Calculations on an O atom (bonded to 1 Ga and 3 Zn; 3.43 Å from the defect) at an O vacancy holding one H (charge -1; as H on metal; the missing O was bonded to 3 In and 1 Ga; nearest metals Ga at 1.5 Å, Zn at 1.9 Å, Ga at 2.2 Å, Zn at 3.2 Å and Ga at 3.3 Å) in InGaZnO4 in the amorphous state with HSE06 on r²SCAN geometries (remark: such values missed their lab check; a learned potential made the glass; metals trap two of the electrons, and in HSE06 such forms are almost never as stable as charge +1) yield a quadrupole coupling C_Q of ¹⁷O of -2.51 MHz.
Calculations on the reaction [C4H4S]* + Ru(tmm)(CO)3 → [C4H4S]Ru(tmm)(CO)2* + CO (Ru(tmm)(CO)3 = tricarbonyl(trimethylenemethane)ruthenium) at a full inhibitor layer of thiophene (bound by thiophene → C4H4S*; 2.5 per nm²), less one molecule per cell, on clean (0001) surface of ruthenium (1.57 nm² surface unit cell) with optB88-vdW//r²SCAN+rVV10 (remark: not checked against measurements; the top may be a constrained point on the way into the layer) yield a transition-state energy (relative to the separated reactants) of -0.40 eV.
Calculations on HCOOH adsorbed on α-cristobalite SiO2(101) with 4.9 Si-CH3 per nm² (coverage 0.61 per nm², intact) with RPBE-D3//r²SCAN+rVV10 (remark: not checked against measurements) yield an adsorption energy (negative if bound) of -0.44 eV.
Calculations on one added water molecule (whole or as two hydroxyls) in amorphous In2O3 (Fermi level at the conduction band minimum, against water vapour) with HSE06 (remark: a learned potential made the glass; not checked against measurements, and a related check on crystals missed; without dispersion) yield a standard deviation over sites beside voids of the formation energy (charge 0, as two hydroxyls) of 0.29 eV and a standard deviation over sites beside voids of the formation energy (charge 0, as a whole molecule) of 0.25 eV.
Calculations on tricarbonyl(trimethylenemethane)ruthenium adsorbed on a full inhibitor layer of aniline (bound by aniline + OH* → C6H6N* + H2O; 4.2 per nm²) on amorphous HfO2 surface with an OH density of 6.7 nm⁻² (1.19 nm² surface unit cell) with optB88-vdW//r²SCAN+rVV10 (remark: not checked against measurements; one patch of a glass that a learned potential made) yield a molecular adsorption energy (negative if bound) of -0.63 eV.
With rev-vdW-DF2, we obtain for Ni(acac) adsorbed on Al/Ni-terminated NiAl(110) precovered with 6.4 O per nm² (0.94 nm² cell, acac: acetylacetonate) (remark: this method missed its lab check on clean surfaces; the surface itself rearranges; the search may have missed a lower arrangement of the layer) a formation energy (against Ni(s), CH4(g), H2O(g) and H2(g)) of 4.31 eV and a change in adsorption energy from the clean surface (positive if weaker) of -0.40 eV.
Calculations on Ti on the Zr site (Ti_Zr) in monoclinic ZrO2 [P2_1/c] (charge +1, spin 1/2, about C1 symmetry, nucleus: Zr with 7 O at 2.04 to 2.26 Å, 2.26 Å from the atom with the most spin) with r²SCAN on HSE06 geometries (remark: not checked against measurements; a lower, rearranged state exists) yield a quadrupole coupling eQVzz/h of ⁹¹Zr of -35.3 MHz.
With HSE06, we obtain for a divacancy (V2) (Va_Si–Va_Si) in diamond cubic Si [Fd-3m] (charge +1, spin 1/2, about C2h symmetry, nucleus: Si with 4 Si at 2.35 to 2.37 Å, 5.91 Å from the atom with the most spin, mean of 4 alike) (remark: the ground state is unsure; not the lowest state that a search found; the isotropic part lacks core polarization) an isotropic ²⁹Si hyperfine coupling a of -7.85 MHz and an axial ²⁹Si hyperfine coupling b (A∥ = a + 2b) of -1.29 MHz.
Calculations on a surface Ir atom (bonded to 9 Ir, and to Cl of the adsorbate; 1.2 Å below the adsorbate-free surface's top heavy atom; one of 3 alike) beside reacted GeCl4 (split into ClGe (on Ir) and 3 × Cl (on Ir)) on Ir(111), with a quarter layer of O in fcc hollows (2×2) (coverage 0.98 per nm²) with r²SCAN+rVV10 (remark: other products may be lower) yield a shortest bond length Ir-Ir of 2.69 Å, a longest bond length Ir-Ir of 2.74 Å and a bond length Ir-Cl (to the adsorbate) of 2.31 Å.
With HSE06, we obtain for Ir on the Si site (Ir_Si) in zinc-blende Ge0.5Si0.5 a distance from the Ir atom to its nearest neighbour, Ge (charge +1) of 2.41 Å, a displacement of the Ir atom from the lattice site (charge +1) of 0.07 Å, a distance from the Ir atom to its nearest neighbour, Ge (charge 0) of 2.38 Å, a displacement of the Ir atom from the lattice site (charge 0) of 0.06 Å, a distance from the Ir atom to its nearest neighbour, Ge (charge -1) of 2.34 Å and a displacement of the Ir atom from the lattice site (charge -1) of 0.27 Å.
Calculations on the O–H complex (O_As–H_i) in ZB GaAs (charge +2, atom: O with 1 H at 0.98 Å and 2 Ga at 2.05 to 2.06 Å, part of the defect) with r²SCAN ΔSCF (remark: such values missed their lab check; one k-point can split like atoms by about 0.3 eV) yield a core-level O 1s binding-energy shift (relative to O on As's site at charge +1) of 1.66 eV, an initial-state part of the O 1s shift (relative to O on As's site at charge +1) of 0.73 eV and a final-state (screening) part of the O 1s shift (relative to O on As's site at charge +1) of 0.93 eV.
Calculations on a Zn atom (neighbours O at 1.95, 1.96, 2.00 and 2.08 Å; nearest metal Zn at 2.97 Å; 2.32 Å from the defect) at interstitial H (charge +1; as a hydroxyl; nearest metals Zn at 2.3 Å, Zn at 2.3 Å, In at 2.6 Å, In at 2.9 Å and In at 3.0 Å) in a-InGaZnO (In:Ga:Zn = 3:1:2) with HSE06 ΔSCF on r²SCAN geometries (remark: not checked against measurements; a learned potential made the glass; without the cell's charged background, about 0.2 eV higher per unit of positive charge) yield a core-level Zn 2p binding-energy shift (relative to its element's mean in the defect-free film) of 0.42 eV.